| crystal | space group | system | theory | remark | highest Γ-point phonon frequency [cm^-1] |
|---|---|---|---|---|---|
| tetragonal SrAl2S4 | No. 97 | - | DFT-PBEsol | without LO-TO splitting | 506 |
| rhombohedral LuCuO2 | No. 166 | +2% biaxial strain in the (10-10) plane, other dimensions held | DFT-r2SCAN | without LO-TO splitting | 647 |
| rhombohedral Hf2InN | No. 166 | - | rev-vdW-DF2 | without LO-TO splitting | 531 |
| Cs2BaCaZnSe4 | Cm | +3% biaxial strain in the (010) plane, other dimensions held | DFT-PBEsol | without LO-TO splitting | 248 |
| Cd2SeTe | I-42d | - | DFT-PBEsol | without LO-TO splitting | 183 |
| tetragonal Rh2CuAl | No. 99 | - | DFT-PBEsol | without LO-TO splitting | 323 |
| tetragonal LaPtGa3 | No. 107 | - | PET-OMAD-S (machine-learned potential) | without LO-TO splitting | 223 |
| tetragonal LaSc4 | No. 139 | +1.2% uniaxial strain along [001] | DFT-PBEsol | without LO-TO splitting | 205 |